[r²SCAN+SOC] dinickel silicide (space group Pnma) (remark: not checked against measurements): a-axis ρ₀λ figure of merit in the constant-mean-free-path approximation = 10.8 ×10⁻¹⁶ Ω m², (ρ₀λ)_b, constant mean free path = 11.5 ×10⁻¹⁶ Ω m², (ρ₀λ)_c, constant mean free path = 12.6 ×10⁻¹⁶ Ω m², ρλ averaged over directions at constant λ = 11.6 ×10⁻¹⁶ Ω m²
[DFT-r2SCAN] non-crystalline In-Zn oxide of metal composition In:Zn = 1:3, O atom (neighbours Zn at 1.96 Å (which has 4 O), In at 2.18 Å (6 O), In at 2.26 Å (6 O), In at 2.38 Å (6 O); 3.27 Å from the defect) at an O vacancy (charge 0; the missing O was bonded to 1 In and 3 Zn; nearest metals Zn at 1.8 Å, Zn at 1.8 Å, Zn at 1.8 Å, In at 2.2 Å and Zn at 3.1 Å) (remark: such values missed their lab check; a learned potential made the glass; includes a lasting rearrangement of the glass): ¹⁷O quadrupolar coupling constant C_Q = 2.13 MHz, quadrupole asymmetry parameter η = 0.22
[ωB97M-V] the gas-phase reaction Ti(nBu)(NMe2)3 → TiH(NMe2)3 + C4H8, C4H8: 1-butene (remark: not checked against measurements): enthalpy of activation, ΔH‡, at T = 298 K for one step = 147.3 kJ mol⁻¹, ΔG^‡ for one step at 298 K, 1 bar = 153 kJ mol⁻¹, ΔG^‡ for one step at 500 K, 1 bar = 156 kJ mol⁻¹, ΔG^‡ for one step at 700 K, 1 bar = 158 kJ mol⁻¹, molar entropy of activation for one step at 298 K and 1 bar = -18 J/(mol K)
[DFT-r2SCAN] amorphous InGaZnO4 (cooled at 3 K/ps), O atom (bonded to 2 In, 1 Ga and 1 Zn; 3.10 Å from the defect) at an O vacancy (charge 0; the missing O was bonded to 1 In, 1 Ga and 1 Zn; nearest metals Ga at 1.5 Å, Zn at 1.8 Å, In at 1.8 Å, In at 3.4 Å and Zn at 3.4 Å) (remark: not checked against measurements; a learned potential made the glass; with the core hole its sign may differ): O 1s BE shift (initial state only) vs. mean O BE of the defect-free film = -0.09 eV, defect-induced initial-state shift in the O 1s binding energy of the same atom = 0.08 eV
[r²SCAN+rVV10//rev-vdW-DF2] bond scission of adsorbed CHCHCO that gives CCHCO* and H* on nickel (111) (remark: not checked against measurements): reaction energy at infinite separation of the adsorbed species = 0.12 eV
[r²SCAN+SOC] LaNi2Si (space group R-3m) (remark: not checked against measurements): a-axis ρ₀λ figure of merit in the constant-mean-free-path approximation = 9.28 ×10⁻¹⁶ Ω m², (ρ₀λ)_c, constant mean free path = 26.2 ×10⁻¹⁶ Ω m², ρλ averaged over directions at constant λ = 11.8 ×10⁻¹⁶ Ω m²
[transition-state theory with Eckart tunneling on ωB97M-V//ωB97X-D3(BJ)] gas-phase proton-transfer reaction HfCl4 + CH3OH → Hf(CH3O)Cl3 + HCl (remark: this method missed its lab check on rates): log10 of the ratio of reaction rate to collision rate at 100 °C in the high-pressure limit = -4.4, log10 of the ratio of reaction rate to collision rate at 200 °C in the high-pressure limit = -4.5, log10 of the ratio of reaction rate to collision rate at 300 °C in the high-pressure limit = -4.5, log10 of the ratio of reaction rate to collision rate at 400 °C in the high-pressure limit = -4.4
[rev-vdW-DF2//r²SCAN+rVV10] initially bare RuAl(110), after adsorbing 16.0 Cl per nm², reaction 1/2 Cl2(g) → Cl(surface), 1.00 nm² cell (remark: r2SCAN+rVV10 missed its lab check; a rebuilt layer, which a real surface needn't reach; r2SCAN+rVV10's magnetism here may be an artefact): mean energy of reaction for building up this coverage from zero = -1.73 eV, average reaction energy from 12.0 per nm² to this coverage = -1.23 eV
[r²SCAN-D4/SMD//B3LYP-D4] the aqueous cleavage of the Si-N bond of Si(NH2)3-NHBH2 (a cluster model of SiBN) by water (helped by H3PO4), 3 further explicit waters, etchant at 1 mol/L (remark: this method missed its lab check): relative Gibbs energy of the pre-reactive complex (25 °C, separated reactants as zero) = -15.5 kJ mol⁻¹, ΔG(separated reactants → product complex) at 25 °C = -106.6 kJ mol⁻¹
[DFT-r2SCAN] indium phosphide (space group F-43m), shear displacement of 1/2[110] across the (001) slip plane, d = 1.48 Å between the atomic planes on either side of the cut: Burgers vector magnitude of the slip = 4.177 angstrom
[dielectric-dependent range-separated hybrid r²SCAN] same-plane pair of adjacent selenium vacancies in an isolated InSe monolayer (remark: such values missed their lab check): E(2+/+) - E_VBM = 0.58 eV, E_CBM - E(2+/+) = 2.60 eV, ε(+2/+1) vs. vacuum = -6.36 eV, E(+/0) - E_VBM = 0.97 eV, E_CBM - E(+/0) = 2.21 eV, ε(+1/0) vs. vacuum = -5.98 eV
[RPBE//rev-vdW-DF2] Si3H8(ads) on PtSi(011) (b < a < c setting) with outermost Si layer (remark: the same calculation in rev-vdW-DF2 missed its lab check): E_ads (negative if bound) = 0.30 eV, formation energy referenced to gas-phase SiH4 and H2 = 0.50 eV
[RPBE-D3//r²SCAN+rVV10] OH adsorbed on Si(100)-(2×1), with one OH and one H on each dimer, and every OH on the same side of the row, adsorbed as the whole molecule, 0.85 per square nanometre (remark: not checked against measurements; at best metastable, as a reacted form is lower in r2SCAN+rVV10; a bond of the surface opens): adsorption energy E_ads (negative = exothermic) = -2.54 eV
[DFT-r2SCAN] non-crystalline Ga-Zn oxide of metal composition Ga:Zn = 1:1, Zn atom (bonded to 4 O at 1.90 to 2.08 Å), quenched structure 2, no defects (remark: such values missed their lab check; a learned potential made the glass; the sign means little, as η is near 1): ⁶⁷Zn NQCC (C_Q) = -23.9 MHz, quadrupole asymmetry parameter η = 0.93
[PBE0-D4//rev-vdW-DF2] the sublimation Al2(tBu)4(CH5N2)2(s) → Al2(tBu)4(CH5N2)2(g) (CH5N2 has SMILES C[N-]N), molecular crystal, space group P21/c, 2 formula units per primitive cell, an ordered model of a disordered crystal (remark: the same calculation in rev-vdW-DF2 missed its lab check on differences between like compounds): magnitude of the static lattice energy (vibrations neglected) = 104.0 kJ mol⁻¹, estimated sublimation enthalpy ΔH_sub at 298 K (static ΔE_sub − 2RT) = 99.0 kJ mol⁻¹, ΔE_disp (D4 part of the static sublimation energy) = 122.5 kJ mol⁻¹
[rev-vdW-DF2//r²SCAN+rVV10] BuPO3H2 adsorbed on amorphous SiO2 with 2.1 OSiMe3 and 2.1 OH per nm², adsorbed as the whole molecule, 0.69 per square nanometre (remark: not checked against measurements; one small patch, and a learned potential made the glass; the surface is metastable, as it has a lower form): adsorption energy E_ads (negative = exothermic) = -1.30 eV
[r²SCAN ΔSCF] TiN(001)/m-HfO2(010)/TiN(001) stack with 3.7 extra O atoms per nm², N atom (bonded to 4 Ti at 1.98 to 2.19 Å and 1 La at 2.50 Å; bonded to the added La; in the electrode's outer plane) at La on Ti's site (0.5 Å outside the electrode's outer plane) in a stack (remark: atoms' shifts narrowly missed their lab check; one small model of the interface): ΔE_B(N 1s) relative to the same atom in the defect-free system = -0.53 eV
[ωB97M-V//ωB97X-D3(BJ)] ion-pair production in the gas phase (e + CF3Cl → CF3⁺ + Cl⁻ + e) (remark: not checked against measurements): thermodynamic energy threshold E_thr at 0 K = 9.10 eV
[RPBE//rev-vdW-DF2] bond scission of adsorbed SiHF that gives SiH* and F* on rhodium (111) (remark: not checked against measurements): reaction energy at infinite separation of the adsorbed species = 1.18 eV
[RPBE] a 4-atom Ag cluster on Ti(0001), lowest form found, unreacted with the surface (remark: the same calculation in r2SCAN+rVV10 missed its lab check; a larger cell may hold a lower, longer shape; the slab's magnetism may be an artefact): energy gain per atom on clustering of isolated adatoms (positive if clustering is favourable) = 0.04 eV, single-atom removal energy, referenced to an isolated adatom on the surface = 0.00 eV, E/atom above the bulk metal = -0.43 eV, per-atom atomisation energy of the adsorbed cluster into gas-phase atoms, leaving the clean slab = 2.45 eV, E_2 + E_2 − E_N (adsorbed clusters, N the total number of atoms) = -0.04 eV
[r²SCAN + T-matrix and Boltzmann transport] 3C-silicon carbide, beryllium-on-silicon substitution, charge state -2, free-carrier scattering neglected, defect concentration 1 × 10²⁰ cm⁻³ (remark: this method missed its lab check on dopants that give free carriers; the defect's scattering is probably a little low; the change in the bonds probably reaches beyond the atoms calculated): κ_ph at T = 200 K = 671 W/m·K, κ_ph at T = 400 K = 280 W/m·K, κ_ph at T = 600 K = 180 W/m·K
[transition-state theory on optB88-vdW//r²SCAN+rVV10] bare TiN(100), reaction AlMe2(OiPr) → C5H12AlO* + H* (by C-H scission, with the H going to the surface's N; AlMe2(OiPr) = isopropoxodimethylaluminium), 1.16 nm² cell, gas at 10 Pa (remark: r2SCAN+rVV10 missed its lab check on sticking probabilities; the product can fall back, so it assumes a further step that takes 1 s): log10(net TOF / s⁻¹) at 150 °C, without competing reactions = -16.0, log10(net TOF / s⁻¹) at 250 °C, without competing reactions = -13.1, log10(net TOF / s⁻¹) at 350 °C, without competing reactions = -11.1, log10(net TOF / s⁻¹) at 450 °C, without competing reactions = -9.7
[r²SCAN ΔSCF] wurtzite gallium nitride, pair made of an arsenic-on-nitrogen substitution and a missing nitrogen atom, charge +1, atom: N with 4 Ga at 1.90 to 2.00 Å, 3.2 Å from the defect (remark: such values missed their lab check): N 1s core-level shift (CLS) referenced to the ideal bulk crystal = 0.61 eV, N 1s BE shift due to initial-state effects, relative to the perfect lattice = 0.71 eV, final-state contribution to the N 1s core-level shift relative to the perfect crystal = -0.10 eV
[a collision-limit estimate on PBE0-D3(BJ)] gas-phase reaction SiCl3(NHtBu) → SiCl3 + NHtBu (remark: not checked against measurements): upper-limit estimate of log10(k_∞ / s⁻¹) at T = 200 °C = -25.9, upper-limit estimate of log10(k_∞ / s⁻¹) at T = 300 °C = -17.8, upper-limit estimate of log10(k_∞ / s⁻¹) at T = 400 °C = -12.2